Computed values

C16H20O [P21] by r2SCAN+rVV10 → cell volume per atom 8.5 Å³ per atom
monoclinic Cs<sub>2</sub>PbZn<sub>2</sub>Se<sub>4</sub> [C2/m, monoclinic] by r2SCAN+rVV10 → hole effective mass along b 0.60 mₑ, effective hole mass along a direction tilted 16° from the c axis 1.3 mₑ, hole effective mass at 16° from the normal to the bc plane 3.4 mₑ
NaTbSi2O6 [P-1] by r²SCAN → modulus of elasticity in shear 45.8 GPa, Young's modulus of elasticity 115 GPa, Poisson's coefficient ν 0.25, density ρ 3.93 g/cm³, bulk modulus 76.1 GPa, universal anisotropy factor A<sub>U</sub> 0.81
triclinic C<sub>8</sub>H<sub>11</sub>ClCuN<sub>2</sub>O<sub>3</sub>S [P-1, triclinic] by HSE06 → maximum absolute site-projected moment within Cu spheres 0.71 μB
monoclinic Li<sub>3</sub>PaS<sub>4</sub> [P2/c, monoclinic] by r²SCAN → electron effective mass 18.00 mₑ
tetragonal Y<sub>2</sub>Ir<sub>5</sub>GeB<sub>2</sub> [P4/mbm, tetragonal] by r²SCAN → plasma frequency 3.42 eV, r.m.s. Fermi speed 5.30 ×10⁵ m/s, ρ·λ 24.0 ×10⁻¹⁶ Ω m², ħω_p,min 1.83 eV, ω<sub>p</sub>,max 5.34 eV, ρ × λ (best axis) 10.4 ×10⁻¹⁶ Ω m²
Ni2As [P4/nmm] by r²SCAN → nickel 3d occupation number per atom 8.9, occupied Ni 3d band center relative to the Fermi level -2.20 eV, arsenic 4s occupation number per atom 1.7, occupied As 4s band center relative to the Fermi level -12.60 eV, arsenic 4p occupation number per atom 3.8, occupied As 4p band center relative to the Fermi level -5.28 eV
orthorhombic CuZn<sub>2</sub> [Cmcm, orthorhombic] by r²SCAN → unscreened free-electron (Drude) plasma energy 9.23 eV, minimum unscreened plasma energy over polarizations 9.16 eV, position of the lowest plasmon resonance 12.17 eV, plasmonic figure of merit −ε′/ε″ at 633 nm 1.6, solar energy absorption of an opaque layer 21 %, fraction of daylight transmitted by a 10-nm-thick film 42 %
RuTeSe [Fdd2] by r²SCAN → average Bader volume of Ru 16.7 Å³, average Bader volume of Te 24.3 Å³, average Bader volume of Se 21.6 Å³
Cs4Ca3H10 [I4/mmm] by r²SCAN → cesium 5p occupation number per atom 6.0, mean energy of the filled cesium 5p states measured from the valence band edge -7.59 eV, hydrogen 1s occupation number per atom 1.6, mean energy of the filled hydrogen 1s states measured from the valence band edge -0.78 eV
orthorhombic Ti<sub>2</sub>Nb<sub>5</sub>Ru [Pbam, orthorhombic] by r²SCAN → ρλ figure of merit along the worst transport axis 13.6 ×10⁻¹⁶ Ω m²
sodium strontium uranium fluoride (NaSr₂UF₈) [I4/mmm, #139] by r2SCAN+U → Na-site V<sub>zz</sub> 0.092 ×10²¹ V/m², (V<sub>xx</sub> − V<sub>yy</sub>)/V<sub>zz</sub> at the Na site 0.00, unsigned quadrupole coupling constant (QCC) of Na 0.231 MHz, highest ν<sub>NQR</sub>(Na) 0.115 MHz, Sr-site V<sub>zz</sub> -0.65 ×10²¹ V/m², (V<sub>xx</sub> − V<sub>yy</sub>)/V<sub>zz</sub> at the Sr site 0.00
monoclinic Ag<sub>2</sub>Rh<sub>2</sub>TiS<sub>6</sub> [C2/m, monoclinic] by r²SCAN → silver 4d occupation number per atom 9.8, mean energy of the filled silver 4d states measured from the valence band edge -3.56 eV, rhodium 4d occupation number per atom 7.8, mean energy of the filled rhodium 4d states measured from the valence band edge -2.73 eV, titanium 3d occupation number per atom 2.5, mean energy of the filled titanium 3d states measured from the valence band edge -3.36 eV
orthorhombic BiVO<sub>4</sub> [Pbcn, orthorhombic] by r²SCAN → average Bader volume of Bi 16.9 Å³, average Bader volume of V 7.0 Å³, average Bader volume of O 14.0 Å³
trigonal Sc<sub>2</sub>Rh<sub>3</sub>Zn [P-3m1, trigonal] by r²SCAN (remark: metallic, and in good metals electrons carry most of the heat) → ratio of bulk modulus to shear modulus 2.40, longitudinal speed of sound 5.46 km/s, transverse speed of sound 2.83 km/s, average speed of sound 3.17 km/s, Debye temperature 380 K, lower limit of lattice thermal conductivity 1.0 W/(m K)
cubic Pt<sub>2</sub>NiAl [Fm-3m, cubic] by r²SCAN → formation energy per atom -0.63 eV atom⁻¹
tetragonal Np<sub>2</sub>Ti<sub>2</sub>O<sub>5</sub>S<sub>2</sub> [I4/mmm, tetragonal] by r²SCAN → energy above the hull (EAH) 0.0 meV atom⁻¹, atomization energy per atom 6.54 eV atom⁻¹, density ρ 6.93 g/cm³, ΔH<sub>f</sub> (incl. SOC) -3.039 eV atom⁻¹
monoclinic Zr<sub>2</sub>GeSi [P2<sub>1</sub>/m, monoclinic] by r²SCAN → real part of the dielectric function at 633 nm 2.8, imaginary part of the dielectric function at 633 nm 18
triclinic Co<sub>3</sub>TeO<sub>8</sub> [P1, triclinic] by r2SCAN+U → net spin moment 0.08 μB/atom
triclinic C<sub>20</sub>H<sub>23</sub>N<sub>3</sub>O<sub>6</sub>S<sub>2</sub> [P1, triclinic] by r2SCAN+rVV10 shifted to the HSE06 gap → refractive index at 589 nm in a direction 45° from the b axis 1.72, principal refractive index at 589 nm (axis inclined 41° to c) 1.77, refractive index for 589 nm light polarised at an angle of 28° to the a-axis 3.88
trigonal LaGaV<sub>2</sub>O<sub>8</sub> [P-3m1, trigonal] by r²SCAN → elastic stiffness constant C<sub>11</sub> 176 GPa, elastic stiffness constant C<sub>12</sub> 102 GPa, elastic stiffness constant C<sub>13</sub> 74.3 GPa, elastic stiffness constant C<sub>33</sub> 175 GPa, elastic stiffness constant C<sub>44</sub> 30.8 GPa, elastic stiffness constant C<sub>14</sub> 14.2 GPa
trigonal Cd<sub>3</sub>PCl<sub>3</sub> [P-3m1, trigonal] by r2SCAN+rVV10 → modulus of elasticity in shear 13.3 GPa, Young's modulus of elasticity 36.0 GPa, Poisson's coefficient ν 0.36, density ρ 4.40 g/cm³, bulk modulus 41.7 GPa, universal anisotropy factor A<sub>U</sub> 0.04; vs measured: Cd3PCl3 (trigonal, P-3): density = 4.4 g/cm³ (powder, measured density)
hexagonal Y<sub>2</sub>CoSi<sub>3</sub> [P6/mmm, hexagonal] by r²SCAN → average Bader volume of Y 15.2 Å³, average Bader volume of Co 18.1 Å³, average Bader volume of Si 20.6 Å³
monoclinic CeU<sub>2</sub>O<sub>7</sub> [C2/m, monoclinic] by r2SCAN+U → calculated bandgap 0.46 eV